Hf2MnCu in Fm-3m
functional: r²SCAN
Im ε_inter at ħω = 3 eV: 16
Im ε_inter at ħω = 5 eV: 9.0

Co-Hf-In compound Co2HfIn in P4/mmm, no. 123
functional: r²SCAN
Im ε_inter at ħω = 3 eV: 15
Im ε_inter at ħω = 5 eV: 13

Mg-Pd-Ga compound Mg5Pd4Ga in P4/mmm, no. 123
functional: r²SCAN
Im ε_inter at ħω = 0.5 eV: 121
Im ε_inter at ħω = 0.75 eV: 47
Im ε_inter at ħω = 1 eV: 26
Im ε_inter at ħω = 1.25 eV: 16
Im ε_inter at ħω = 1.5 eV: 13
Im ε_inter at ħω = 2 eV: 11

Ba-Au-In compound BaAu4In6 in P-6m2, no. 187
functional: r²SCAN
Im ε_inter at ħω = 0.5 eV: 183
Im ε_inter at ħω = 0.75 eV: 88
Im ε_inter at ħω = 1 eV: 59
Im ε_inter at ħω = 1.25 eV: 43
Im ε_inter at ħω = 1.5 eV: 27
Im ε_inter at ħω = 2 eV: 19

ScRh2Si3 in I4/mmm
functional: r²SCAN
Im ε_inter at ħω = 0.5 eV: 48
Im ε_inter at ħω = 0.75 eV: 38
Im ε_inter at ħω = 1 eV: 45
Im ε_inter at ħω = 1.25 eV: 34
Im ε_inter at ħω = 1.5 eV: 22
Im ε_inter at ħω = 2 eV: 13

Sc-Mg compound ScMg15 in P-6m2, no. 187
functional: r²SCAN
Im ε_inter at ħω = 3 eV: 4.6
Im ε_inter at ħω = 5 eV: 0.88

magnesium gallium nitride Mg6Ga5N in R-3c, no. 167
functional: r²SCAN
Im ε_inter at ħω = 3 eV: 21
Im ε_inter at ħω = 5 eV: 5.2

Na4Ag in I41/a
functional: r²SCAN
Im ε_inter at ħω = 0.5 eV: 64
Im ε_inter at ħω = 0.75 eV: 50
Im ε_inter at ħω = 1 eV: 21
Im ε_inter at ħω = 1.25 eV: 9.8
Im ε_inter at ħω = 1.5 eV: 5.0
Im ε_inter at ħω = 2 eV: 1.9